formula  symmetry  theory  remark  reciprocal of the direction-averaged inverse hole effective mass [m₀]
cubic CaTiO3  Pm-3m  rev-vdW-DF2  doubtful  1.150